Formula & Space group & System & lab value & Theory & Result \\
\hline
HfGeSi & Cmcm & compare: mixture & - & LDA against the same mixture & E(compound) − E(competing-phase mixture) in DFT-LDA -15 meV per atom \\
Bi₄PbHg₃Rb₂ & P4mm & - & - & r2SCAN, from the optical spectrum & intraband plasma energy ħω_p 2.98 eV \\
GaSi₂As & R3m & - & - & DFT (r2SCAN) & net magnetic moment μ 0.00 μB per atom \\
Sc₂LiH₃O₂ & R3m & - & - & DFT (r2SCAN) & static dielectric constant 24.3 \\
rock-salt NaH & - & - & - & rev-vdW-DF2 & net magnetic moment μ 0.00 μB per atom \\
Cs2HfSe2S & C2221 & - & - & r2SCAN+rVV10 & net magnetic moment μ 0.00 μB per atom \\
SrIBrF & C2/m & - & - & DFT (r2SCAN) & net magnetic moment μ 0.00 μB per atom \\
TlRh₂Mg & Fm-3m & - & - & DFT (r2SCAN) & volume 16.1 Å³/atom \\
BiTl₂Au₃ & P3m1 & - & - & DFT-PBE & volume 26.6 Å³/atom \\
Pd₂RhPa & P4/mmm & - & - & DFT-PBEsol & formation energy per atom -0.88 eV per atom \\
RbCuTe & Pmma & - & - & r2SCAN+rVV10 & net magnetic moment μ 0.00 μB per atom \\
Na5Bi2H & C2/m & - & - & DFT (r2SCAN) & formation energy per atom -0.32 eV per atom \\
K₁₆Si₇O₁₂ & P-43n & - & - & DFT (r2SCAN) & theoretical minimum direct band gap 3.17 eV \\
ZrSrN₂ & P6₃/mmc & - & - & hybrid DFT (HSE06) & theoretical minimum direct band gap 1.87 eV \\
TlYbLi₂ & Fm-3m & - & - & DFT (r2SCAN) & formation energy per atom -0.28 eV per atom \\
Al₄Ca & I4/mmm & - & Al4Ca (phase not stated): density = 2.33 g/cm³ (X-ray density) & DFT (r2SCAN) & density 2.34 g/cm^3; signed distance to the hull of all other phases (positive above) 1 meV per atom; cohesive energy E_c 3.51 eV per atom; total DOS at the Fermi energy 0.28 per eV per atom \\
PtPdSrH₃ & I4mm & - & - & DFT (r2SCAN) & density 9.14 g/cm^3; cohesive energy E_c 3.54 eV per atom; total DOS at the Fermi energy 0.177 per eV per atom \\
WB₂O₆ & P-3 & - & - & r2SCAN+rVV10 & volume 11.1 Å³/atom \\
TaCaP₂ & P6₃/mmc & - & - & DFT-PBE & density 6.07 g/cm^3; signed distance to the hull of all other phases (positive above) 117 meV per atom; cohesive energy E_c 5.17 eV per atom; total DOS at the Fermi energy 0.71 per eV per atom \\
half-Heusler NiYSb & - & - & - & r2SCAN, quasi-harmonic to first order & mean linear thermal expansion coefficient at 300 K from r2SCAN 11.1 10⁻⁶/K; mean α_L (r²SCAN, 300–1000 K) 11.5 10⁻⁶/K; thermodynamic Gruneisen parameter γ_th at T = 300 K from the r2SCAN meta-GGA 1.73; (∂P/∂T)_V at 300 K (r2SCAN) 3.22 MPa/K \\
YCuW2O8 & P-1 & - & - & r2SCAN+rVV10 & formation energy per atom -2.49 eV per atom \\
In₃CuP₂S₂ & P-4m2 & - & - & DFT (r2SCAN) & density 4.72 g/cm^3; signed distance to the hull of all other phases (positive above) 14 meV per atom \\
AcLaF₆ & P-6m2 & - & - & DFT (r2SCAN) & volume 14.5 Å³/atom \\
Mg₅SrAs₄ & P2/m & - & - & r2SCAN+rVV10 & density 3.50 g/cm^3; signed distance to the hull of all other phases (positive above) 23 meV per atom; cohesive energy E_c 3.27 eV per atom \\